{"formula": "amorphous InGaZnO4 quenched at 3 K/ps", "case": "O atom (bonded to 1 Ga and 3 Zn; 2.68 Å from the defect) at interstitial H (charge -1; as H on metal; nearest metals Zn at 1.6 Å, Ga at 2.0 Å, Zn at 2.2 Å, Zn at 2.8 Å and Ga at 2.9 Å)", "xc": "LAK on r²SCAN geometries", "remark": "such values missed their lab check; a learned potential made the glass; usually not the lowest form at this charge", "¹⁷O NMR quadrupolar coupling parameter C_Q [MHz]": 1.95}